DFT results

Task: estimate the HSE06@PBE result for SbI3Cl8 in P-1, No. 2.
Answer: calculated band gap 1.8 eV